Calculations on Li5Ti3S8 (R-3m) with DFT (r2SCAN) yield a formation energy of -1.56 eV per atom.